First-principles data

[PBEsol] Pd7InGe2 [I4/mmm]: V/N = 15.9 Å^3/atom